DFT results

HSE06-D3(BJ)//r2SCAN+rVV10 gives the reaction C8H11O3Si* + H* → C8H12O3Si at a full inhibitor layer of trimethoxy(phenyl)silane (bound by SiPh(OMe)3 + H* → SiC8H11O2* + CH4O; 2.1 per nm²) on amorphous SiO2 with 4.1 OH per nm² (1.45 nm² cell) (remark: r2SCAN+rVV10 missed its lab check on layers' densities and losses; one patch of a glass that a learned potential made; the reference surface relaxed to a lower form; the slab has a lower form) an activation energy of 1.70 eV, a reaction energy with products adsorbed of 1.69 eV, a ΔE_rxn to the separated products of 2.93 eV and an E_des of the gaseous product of 1.24 eV.

transition-state theory on rev-vdW-DF2//r2SCAN+rVV10 gives the reaction AlCl3(g) → AlCl2* + Cl* (dissociative adsorption) at two neighbouring atoms of a step's edge (bare C and bare C) on otherwise H-passivated 4H-SiC(0001) surface with bilayer-high steps (surface cell area 2.62 nm²) (remark: r2SCAN+rVV10 missed its lab check on barriers; a higher saddle may lie on the way; a spin crossing wasn't calculated; the saddle covers only a later part of the step) a log10 of the rate coefficient in s⁻¹ for crossing the barrier from the path's starting point at 1100 °C of 11.7, a log10 of the rate coefficient in s⁻¹ for crossing the barrier from the path's starting point at 1350 °C of 11.9 and a log10 of the rate coefficient in s⁻¹ for crossing the barrier from the path's starting point at 1600 °C of 11.9.

r²SCAN predicts that Ta-site Pt in amorphous Ta50Si20N30 (average over sites) (remark: not checked against measurements; a learned potential made the glass) has a formation energy of the substitutional atom, bulk Pt and Ta references of 1.01 eV.

harmonic transition-state theory on optB88-vdW//rev-vdW-DF2 gives SiCl4* dissociation into SiCl3* and Cl* on the Si-terminated C49-TiSi2(021) surface (a < c < b) (remark: the same calculation in rev-vdW-DF2 missed its lab check on barriers; DFT didn't follow the whole path) a log₁₀ of the forward rate constant kf (s⁻¹) at 200 °C of 6.4, a log₁₀ of the forward rate constant kf (s⁻¹) at 300 °C of 7.5, a log₁₀ of the forward rate constant kf (s⁻¹) at 400 °C of 8.2, a log10 of the reverse rate constant in s⁻¹ at 300 °C, per site at unit coverages of -2.4 and a log10 of the reactive sticking coefficient at 300 °C of -4.6.

r2SCAN+rVV10 gives an N atom (in C6H18N3Sn; bonded to 2 C and Sn; one of 2 alike) of reacted Sn(NMe2)4 (split into C6H18N3Sn (on Ru) and C2H7N (with H from the slab, with no bond to the surface)) on Ru(0001), with a full layer of H in fcc hollows (coverage 0.99 per nm²) (remark: other products may be lower) a N-C bond distance of 1.44 Å, a N-Sn bond distance of 2.05 Å and a height above the topmost non-hydrogen atom of the adsorbate-free surface of 4.2 Å.

transition-state theory with Eckart tunneling on ωB97M-V//ωB97X-D3(BJ) gives the gas-phase silylation Co(acac)2 + SiH4 → Co(SiH3)(acac) + Hacac (Hacac: acetylacetone (enol), acac: acetylacetonate) (remark: not checked against measurements) a log10 of the fraction of collisions leading to reaction at 100 °C (high-pressure limit) of -25.8, a log10 of the fraction of collisions leading to reaction at 200 °C (high-pressure limit) of -21.0, a log10 of the fraction of collisions leading to reaction at 300 °C (high-pressure limit) of -17.8 and a log10 of the fraction of collisions leading to reaction at 400 °C (high-pressure limit) of -15.6.

LAK on r2SCAN geometries predicts that an O atom (neighbours Ga at 1.84 Å (which has 4 O), Ga at 1.89 Å (4 O), In at 2.25 Å (4 O), Zn at 2.44 Å (4 O); 2.61 Å from the defect) at an O vacancy holding two H (charge 0; as two H on metals; the missing O was bonded to 2 In and 1 Zn; nearest metals In at 2.1 Å, In at 2.5 Å, Zn at 2.5 Å, Zn at 2.6 Å and Zn at 3.7 Å) in low-density amorphous InGaZnO4 (4.75 g/cm³) (remark: such values missed their lab check; a learned potential made the glass) has a C_Q(¹⁷O) of 3.93 MHz and a quadrupolar asymmetry parameter ηQ of 0.83.

r²SCAN gives O at the coincidence interface of Rh(111) with β-Si3N4(0001) (one solute atom per 1.56 nm², matched at 25:3 surface cells, rotated by 30°, Si3N4 strained by 2% and 2%) (remark: this method missed its lab check; an idealized interface, with no sites tried inside the Si3N4; the host has moments that may be an artifact; includes a transfer of charge that parted faces wouldn't have) a Rice-Wang ΔW_sep per solute, solute retained on the cleaved Si3N4 surface (< 0 embrittling) of 0.75 eV and a ΔW_sep/A, solute on the Si3N4 fracture surface of 0.08 J m⁻².

r2SCAN-D4//ωB97X-D3(BJ) gives the gas-phase dissociative electron attachment e⁻ + SiMe3(dmp) → SiMe3⁻ + dmp (dmp: 3-dimethylaminopropyl) (remark: not checked against measurements) a thermochemical threshold at 0 K of 2.78 eV.

a collision-limit estimate on PBE0-D3(BJ) gives the gas-phase reaction AsEt3 → AsEt2 + Et (remark: not checked against measurements) a log10 of the upper-bound first-order rate constant (s⁻¹) in the high-pressure limit at 200 °C of -7.6, a log10 of the upper-bound first-order rate constant (s⁻¹) in the high-pressure limit at 300 °C of -2.8 and a log10 of the upper-bound first-order rate constant (s⁻¹) in the high-pressure limit at 400 °C of 0.6.

RPBE//rev-vdW-DF2 gives Al(CH3CH(CH2)CH3)3 adsorbed on Al/Ni-terminated NiAl(110) precovered with 12.2 Al per nm² (1.64 nm² cell) (remark: the same calculation in rev-vdW-DF2 missed its lab check on clean surfaces) a binding energy to the surface (negative if bound) of 0.47 eV.

PBE0-D3(BJ)//ωB97X-D3(BJ) predicts that an intermediate minimum on the potential energy surface for the gas-phase ligand exchange WF6 + BH3 → WHF5 + BH2F (S = 0, new bonds formed and old bonds not yet broken) (remark: not checked against measurements) has an enthalpy relative to the separated reactants at 298 K of -23.3 kJ/mol.

LAK on r2SCAN geometries gives an H atom (neighbours Zn at 1.67 Å (which has 3 O), In at 1.81 Å (5 O); nearest O at 2.48 and 2.57 Å) at interstitial H (charge -1; as H on metal; nearest metals Zn at 1.7 Å, In at 1.8 Å, Ga at 2.8 Å, In at 3.2 Å and Zn at 3.2 Å) in amorphous oxide with a metal composition of In:Ga:Zn = 1:3:2 (remark: such values missed their lab check, which had only other elements; a learned potential made the glass; the structure isn't a minimum in HSE06; usually not the lowest form at this charge) a quadrupolar coupling C_Q(²H) of 0.066 MHz and a quadrupolar asymmetry parameter ηQ of 0.48.

detailed balance with unit sticking on r2SCAN+rVV10//rev-vdW-DF2 predicts that H2O* on Co(0001) (remark: the same calculation in rev-vdW-DF2 missed its lab check on binding energies) has a log10 of the rate constant for desorption in s⁻¹ at 200 °C of 9.6, a log10 of the rate constant for desorption in s⁻¹ at 300 °C of 10.4 and a log10 of the rate constant for desorption in s⁻¹ at 400 °C of 11.0.

r2SCAN+rVV10 with PBEsol's Born charges and ε∞ gives perovskite SrTiO3 with 4 Ba for Sr in 8 formula units (one quasi-random cell, (001) film at -3% biaxial strain, space group P42mc, pseudocubic axes a ≤ b, single domain at 0 K and fixed strain) (remark: this method missed its lab check; for one orientation of the dopants; the cell is polar, so this may be a frozen ferroelectric's response; omits the quantum motion that keeps real SrTiO3 non-polar) an out-of-plane dielectric constant between fields of ±1 MV/cm of 22.5, a change in out-of-plane polarization from 0 to 1 MV/cm, for the stiffer sign of the field of 1.86 μC/cm² and an energy density ∫E dP on charging to 1 MV/cm in the stiffer of the two out-of-plane directions of 0.93 J/cm³.

rev-vdW-DF2//r2SCAN+rVV10 predicts that (cyclopentadienyl)tris(dimethylamido)hafnium adsorbed on a full inhibitor layer of methanethiol (bound by MeSH + OH* → CH3S* + H2O; 3.3 per nm²) on non-crystalline HfO2 with 6.7 surface OH groups per square nanometer (1.19 nm² surface unit cell) (remark: not checked against measurements; one patch of a glass that a learned potential made) has an energy change on adsorption of the intact molecule (negative if bound) of -0.88 eV.